Computed values

* Sc2MgGeO5 (P3m1, No. 156): RPA@r2SCAN ΔE_f -2.77 eV/atom